Simulation summary

RuO(C$_2$H$_5$)F$_3$ on Ru(0001) | r2SCAN+rVV10//rev-vdW-DF2 (remark: the same calculation in rev-vdW-DF2 missed its lab check) | formation energy w.r.t. Ru(s) + CH$_4$(g) + HF(g) + H$_2$O(g) + H$_2$(g) 0.52 eV
carbon adatom on CO-precovered rhodium (111) (9.9 × 10¹⁴ CO per cm²), slab cell with a surface area of 1.01 nm² | r2SCAN+rVV10//rev-vdW-DF2 (remark: the same calculation in rev-vdW-DF2 missed its lab check on clean surfaces; the slab's lower magnetic state isn't used) | E$_{form}$ using CH$_4$ gas and H$_2$ gas as references 2.14 eV | shift in adsorption energy vs. the clean surface (positive if weaker) 0.74 eV
Al(N(CH$_3$)$_2$)3Cl/RuAl(100) (Al-terminated) | RPBE//rev-vdW-DF2 (remark: the same calculation in rev-vdW-DF2 missed its lab check) | formation energy w.r.t. Al(s) + CH$_4$(g) + NH$_3$(g) + HCl(g) + H$_2$(g) 3.81 eV
O_i in low-density a-InGaZnO$_4$ (ρ = 5.24 g/cm³), at a site where it rests at charge 0 as a peroxide ion, with O bonded to Ga at 1.99 Å, In at 2.21 Å, and O bonded to Zn at 2.07 Å, In at 2.25 Å, Zn at 2.29 Å, Fermi level at the conduction band minimum, against ½O2 | DFT-HSE06 (remark: a learned potential made the glass; not checked against measurements, and a related check on crystals missed; a single hole may be bound too weakly; one site in one model; a lower form of another sort isn't counted) | defect formation energy, q = -1 0.48 eV
CF on Ir(211) | rev-vdW-DF2 (remark: this method missed its lab check) | ΔE$_f$ (vs. CH$_4$(g), HF(g), H$_2$(g)) 1.07 eV
adsorbed CH$_3$CH$_2$CHC on Ni/Si-terminated NiSi(111) | r2SCAN+rVV10//rev-vdW-DF2 (remark: the same calculation in rev-vdW-DF2 missed its lab check) | E$_{form}$ using CH$_4$ gas and H$_2$ gas as references 3.17 eV
CHC(O)CHC(C)O on Mo(111) | optB88-vdW//rev-vdW-DF2 (remark: the same calculation in rev-vdW-DF2 missed its lab check) | ΔE$_f$ (vs. CH$_4$(g), H$_2$O(g), H$_2$(g)) 3.73 eV
amorphous indium zinc oxide (In:Zn = 5:1 in atomic ratio) with interstitial chlorine, where at charge -1 it settles as chloride, Cl forming 2.64 Å and 2.92 Å bonds to In, Fermi level at the bottom of the conduction band, ½Cl$_2$ as the reference state | DFT-r2SCAN (remark: a learned potential made the glass; not checked against measurements; one site in one model) | defect formation energy, q = -1 0.02 eV
adsorbed CH$_3$C(CH$_2$)(CH$_3$)N on Si-terminated tetragonal MoSi$_2$(112) | r2SCAN+rVV10//rev-vdW-DF2 (remark: the same calculation in rev-vdW-DF2 missed its lab check; the surface itself rearranges) | ΔE$_f$ (vs. CH$_4$(g), NH$_3$(g), H$_2$(g)) 2.16 eV
CNH adsorbed on Si-terminated NiSi2(111) | r2SCAN+rVV10//rev-vdW-DF2 (remark: the same calculation in rev-vdW-DF2 missed its lab check) | ΔE$_f$ (vs. CH$_4$(g), NH$_3$(g), H$_2$(g)) 2.96 eV
nitrogen incorporated in place of oxygen in an amorphous oxide of In, Ga and Zn in the atomic ratio 2:1:1, O site, bond lengths before defect formation: 1.79 Å to Ga, 1.93 Å to Zn, 2.08 Å to In, ε$_F$ at CBM, vs. ½N$_2$ and ½O$_2$ | HISS (remark: a learned potential made the glass; not checked against measurements, and a related check on crystals missed; a single hole may be bound too weakly; one site in one model) | defect formation energy, q = 0 4.71 eV
Mo(CH3C(CH2)(CH3)N)((CH3)3CN) adsorbed on Si-terminated Mo3Si(110) | rev-vdW-DF2 (remark: this method missed its lab check) | formation energy ΔE$_f$ with respect to solid molybdenum and gaseous CH$_4$, NH$_3$ and H$_2$ 4.71 eV
self-trapped holes (a peroxide at charge +2) in amorphous In-Ga-Zn oxide (In:Ga:Zn = 4:1:1), on atoms within a few Å of an O site at the top of the valence band, originally bonded to Ga at 1.83 Å, Zn at 1.94 Å, Zn at 2.10 Å, In at 2.17 Å, Fermi level at the conduction band minimum, against the perfect film | HSE06 (relaxed in HSE06) (remark: a learned potential made the glass; not checked against measurements, and a related check on crystals missed; one site in one model) | defect formation energy, q = +2 2.67 eV
CH$_3$CH$_2$CH$_2$C adsorbed on the Si-terminated TiSi(210) surface (b < c < a) | optB88-vdW//rev-vdW-DF2 (remark: the same calculation in rev-vdW-DF2 missed its lab check) | E$_{form}$ using CH$_4$ gas and H$_2$ gas as references 2.72 eV
CNC(CH₃)(O)NC on Ni(111) | rev-vdW-DF2 (remark: this method missed its lab check) | E$_{form}$ using CH$_4$, NH$_3$, H$_2$O and H$_2$ gases as references 6.29 eV
CH3CCHC adsorbed on Co/Si-terminated CoSi(100) | RPBE//rev-vdW-DF2 (remark: the same calculation in rev-vdW-DF2 missed its lab check) | E$_{form}$ using CH$_4$ gas and H$_2$ gas as references 5.43 eV
V_O in amorphous In-Ga-Zn-O (In:Ga:Zn = 1:4:1 at. ratio), site mean, E$_F$ set to the CBM, μ = ½E(O$_2$) | HSE06 (relaxed in HSE06) (remark: a learned potential made the glass; not checked against measurements) | defect formation energy, q = +2 4.13 eV
atomic Ti adsorbed on Si/Ti-terminated C54-TiSi2(131) (axes a < b < c) | rev-vdW-DF2 (remark: this method missed its lab check) | ΔE$_{form}$ vs. Ti(s) 0.28 eV
interstitial F in amorphous In-Ga-Zn oxide (In:Ga:Zn = 3:1:2), at a site where it rests at charge -1 as a fluoride ion, with F bonded to Zn at 1.93 Å, Zn at 2.09 Å, Zn at 2.16 Å, Fermi level at the conduction band minimum, against ½F2 | DD-PBE0 (remark: a learned potential made the glass; not checked against measurements; one site in one model; includes a lasting rearrangement of the glass) | defect formation energy, q = -1 -3.66 eV
Ta(NH2)I3 adsorbed on N-terminated ε-TaN(10-11) | RPBE//rev-vdW-DF2 (remark: the same calculation in rev-vdW-DF2 missed its lab check; some starts fell apart, so it may be short-lived) | formation energy ΔE$_f$ with respect to solid tantalum and gaseous HI, NH$_3$ and H$_2$ -5.40 eV
F_O in amorphous Ga-Zn oxide (Ga:Zn = 1:5), O site with Ga–O = 1.80 Å and Zn–O = 1.89, 1.98 Å before defect formation, E$_F$ = E$_{CBM}$, chemical potentials from ½F$_2$ and ½O$_2$ | DFT-r2SCAN (remark: a learned potential made the glass; not checked against measurements; one site in one model) | defect formation energy, q = +1 -0.86 eV
atomic Rh adsorbed on Si-terminated MnP-type RhSi(011) (axes b < a < c) | rev-vdW-DF2 (remark: this method missed its lab check) | ΔE$_{form}$ vs. Rh(s) 0.70 eV
CH₃C(C)N on Co(0001) | rev-vdW-DF2 (remark: this method missed its lab check) | ΔE$_f$ (vs. CH$_4$(g), NH$_3$(g), H$_2$(g)) 3.30 eV
one added water molecule (whole or as two hydroxyls) in amorphous In-Zn oxide (In:Zn = 1:3), mean over sites beside voids, Fermi level at the conduction band minimum, against water vapour | HISS (remark: a learned potential made the glass; not checked against measurements, and a related check on crystals missed; without dispersion; the sites that gave a value needn't be typical) | formation energy (charge 0, as a whole molecule) -0.47 eV